MoAl₅ deposited on InAlAs₂(001) by r2SCAN with HSE06 band edges (remark: this method failed its lab check) → n-type barrier height 0.32 eV, p-type barrier height 1.04 eV
Rh(001) on monazite-structured LaPO₄(010) by r2SCAN+rVV10 → interface distance d_int 1.96 Å
film of cubic LaSe(100) on half-Heusler YPtSb(100) by r2SCAN+rVV10 with HSE06 band edges (remark: this method failed a lab check: a barrier's change between two metals on one substrate) → n-type barrier height 0.49 eV, p-type barrier height 0.15 eV
hexagonal MoSe₂(0001) on a cubic SrF₂(110) substrate by r2SCAN+rVV10 → work per unit area to separate the interface into two free surfaces 0.29 J m⁻², smallest cross-interface atomic separation 3.27 Å, interfacial dipole shift 0.12 eV